{"formula": "a-InGaZnO4 (cooling rate 270 K/ps)", "case": "O atom (bonded to 2 In and 2 Ga; 3.18 Å from the defect) at an O vacancy (charge 0; the missing O was bonded to 2 In and 1 Ga; nearest metals Ga at 1.1 Å, In at 2.0 Å, In at 3.0 Å, Zn at 3.2 Å and In at 3.6 Å)", "xc": "HSE06 on r2SCAN geometries", "remark": "such values missed their lab check; a learned potential made the glass; includes a lasting rearrangement of the glass", "quadrupole coupling C_Q of ¹⁷O [MHz]": 3.52}